rVV10 run on S4 Se4 Sn1 W3 (P-6m2) finished: calculated density = 7.307 g/cc, mean nearest-neighbor separation = 2.643 Å, lattice parameter a = 3.264 Å, unit-cell edge length c = 27.44 Å, mean interatomic distance between tungsten and its 6 nearest neighbouring atoms = 2.487 Å, mean interatomic distance between tin and its 6 nearest neighbouring atoms = 3.113 Å
PBE run on ordered Sn2.5Ge0.5C2 (I-4) finished: calculated density = 6.377 g/cc, mean nearest-neighbor separation = 2.260 Å, lattice parameter a = 8.363 Å, unit-cell edge length c = 5.318 Å, mean interatomic distance between tin and its 3 nearest neighbouring atoms = 2.238 Å
r2SCAN run on Bi2 Li9 Sb1 (Immm) finished: calculated density = 4.536 g/cc, mean nearest-neighbor separation = 2.857 Å, lattice parameter a = 4.707 Å, unit cell dimension b = 6.635 Å, unit-cell edge length c = 14.12 Å, mean interatomic distance between bismuth and its 8 nearest neighbouring atoms = 2.896 Å
PBE run on C3 Hf1 Ta2 (I4/mmm) finished: calculated density = 13.71 g/cc, mean nearest-neighbor separation = 2.241 Å, mean interatomic distance between hafnium and its 6 nearest neighbouring atoms = 2.277 Å